First-principles data

- cubic germanium [No. 227], tin on the germanium site at the undissociated screw dislocation, Burgers vector 1/2⟨110⟩, line along ⟨110⟩, core structure: glide set, reconstructed with a double period, one defect per 16.1 Å of line: HSE06 on r2SCAN geometries (remark: the same calculation in r2SCAN missed its lab check in Si; an electronic state is unsure) binding energy to the dislocation (positive = attractive) at a Fermi level 0.17 eV above the VBM 0.21 eV, binding energy to the dislocation (positive = attractive) at a Fermi level 0.42 eV above the VBM 0.21 eV
- C [Fd-3m], C vacancy at the perfect 60° dislocation, Burgers vector 1/2⟨110⟩, line along ⟨110⟩, glide plane (111), core structure: glide set, with a 5/7 ring and its core atoms paired along the line, one defect per 10.1 Å of line: HSE06 on r2SCAN geometries (remark: the same calculation in r2SCAN missed its lab check in Si) binding energy to the dislocation (positive = attractive) for a mid-gap Fermi level, charge state 0 at the core and -1 in the bulk 4.68 eV, dislocation binding energy of the defect with charge 0, positive if attractive 5.05 eV, dislocation binding energy of the defect with charge -1, positive if attractive 3.65 eV
- Ru [P63/mmc], Cr on Ru's site at the basal ⟨a⟩ edge dislocation, Burgers vector 1/3⟨11-20⟩, line along ⟨1-100⟩, glide plane (0001), one defect per 9.3 Å of line: RPBE on PBEsol geometries (remark: the same calculation in r2SCAN missed its lab check in other metals) binding energy to the dislocation (positive = attractive) 0.34 eV
- GaN [P63mc], Al on Ga's site at the threading edge (a-type) dislocation, Burgers vector 1/3⟨11-20⟩, line along [0001], glide plane (1-100), core structure: 8 ring, one defect per 10.4 Å of line: r2SCAN meta-GGA (remark: this method missed its lab check in Si; the clean core has a lower form, which was corrected for; the core shifts or is rebuilt, so it depends on the defects' spacing) dislocation binding energy of the defect with charge 0, positive if attractive 0.21 eV
- Rh [Fm-3m], interstitial Cl at the 1/2⟨110⟩ edge dislocation, Burgers vector 1/2⟨110⟩, line along ⟨112⟩, glide plane (111), one defect per 9.3 Å of line: RPBE on PBEsol geometries (remark: the same calculation in r2SCAN missed its lab check in other metals) binding energy to the dislocation (positive = attractive) 3.31 eV
- Co [P63/mmc], interstitial C at the basal ⟨a⟩ edge dislocation, Burgers vector 1/3⟨11-20⟩, line along ⟨1-100⟩, glide plane (0001), one defect per 8.7 Å of line: RPBE (remark: the same calculation in r2SCAN missed its lab check in other metals) binding energy to the dislocation (positive = attractive) 0.39 eV
- cubic tungsten [No. 229], substitutional Ge on the W site at the 1/2⟨111⟩ edge dislocation, b = 1/2⟨111⟩, line direction ⟨112⟩, slip plane (110), defect spacing of 7.7 Å along the line: RPBE on PBEsol geometries (remark: the same calculation in r2SCAN missed its lab check) binding energy to the dislocation (positive = attractive) 1.21 eV
- cubic gallium arsenide [No. 216], Ga-site Cr in the core of the 90° Ga-core Shockley partial, Burgers vector 1/6⟨112⟩, line along ⟨110⟩, glide plane (111), core structure: glide set, with the double-period reconstruction, one defect per 16.0 Å of line: r2SCAN meta-GGA (remark: this method missed its lab check in Si) dislocation binding energy of the defect with charge 0, positive if attractive 0.53 eV
- InP [F-43m], As on P's site at the In core of the 90° Shockley partial, Burgers vector 1/6⟨112⟩, line along ⟨110⟩, glide plane (111), core structure: glide set, with the double-period reconstruction, one defect per 16.7 Å of line: r2SCAN meta-GGA (remark: this method missed its lab check in Si) binding energy to the dislocation (positive = attractive) at a Fermi level 0.54 eV above the VBM 0.18 eV, binding energy to the dislocation (positive = attractive) at a Fermi level 1.03 eV above the VBM 0.17 eV
- hexagonal silicon carbide [No. 186], Si vacancy at the Si core of the Frank partial of vacancy type, 4H polytype, b = 1/4[0001], u = ⟨11-20⟩, stacking-fault plane (0001), lowest-energy core model found, linear defect density 1 per 12.3 Å: r2SCAN meta-GGA (remark: this method missed its lab check in Si; a neighbour fills the vacancy at the core or in the bulk) dislocation binding energy of the defect with charge +1, positive if attractive 3.63 eV, dislocation binding energy of the defect with charge +2, positive if attractive 3.50 eV, dislocation binding energy of the defect with charge 0, positive if attractive 4.05 eV, dislocation binding energy of the defect with charge -1, positive if attractive 3.61 eV, dislocation binding energy of the defect with charge -2, positive if attractive 3.89 eV
- cubic silicon [No. 227], 90° Shockley partial dislocation with an Al interstitial, Burgers vector 1/6⟨112⟩, line along ⟨110⟩, glide plane (111), core structure: glide set, with the double-period reconstruction, one defect per 15.4 Å of line: HSE06 on r2SCAN geometries (remark: the same calculation in r2SCAN missed its lab check) dislocation binding energy of the defect with charge +1, positive if attractive 1.22 eV
- cubic molybdenum [No. 229], substitutional V on the Mo site at the 1/2⟨111⟩ 71° mixed dislocation, b = 1/2⟨111⟩, line direction ⟨111⟩, slip plane (110), defect spacing of 8.1 Å along the line: GGA-PBEsol (remark: the same calculation in r2SCAN missed its lab check in other metals) binding energy to the dislocation (positive = attractive) 0.31 eV
- Ir [Fm-3m], Nb on Ir's site at the 1/2⟨110⟩ 60° dislocation, Burgers vector 1/2⟨110⟩, line along ⟨110⟩, glide plane (111), one defect per 8.1 Å of line: GGA-PBEsol (remark: the same calculation in r2SCAN missed its lab check in other metals) binding energy to the dislocation (positive = attractive) 0.59 eV
- cubic copper [No. 225], Cu interstitial at the 1/2⟨110⟩ edge dislocation, b = 1/2⟨110⟩, line direction ⟨112⟩, slip plane (111), defect spacing of 8.7 Å along the line: r2SCAN on PBEsol geometries (remark: this method missed its lab check; may not be converged with the cell's size) binding energy to the dislocation (positive = attractive) 1.85 eV
- cubic tantalum [No. 229], W solute substituting for Ta at the screw dislocation with Burgers vector 1/2⟨111⟩, b = 1/2⟨111⟩, line direction ⟨111⟩, defect spacing of 8.5 Å along the line: RPBE on PBEsol geometries (remark: the same calculation in r2SCAN missed its lab check; only the best place tried, as it's hardly bound or is repelled) binding energy to the dislocation (positive = attractive) 0.00 eV